the Σ21 (4-21)[11-2] symmetric tilt grain boundary in fluorite CoSi2 | r2SCAN (remark: may depend on the cell's size) | d<sub>min</sub>(Co-Co) 2.70 Å | shortest cobalt-silicon distance 2.16 Å | d<sub>min</sub>(Si-Si) 2.29 Å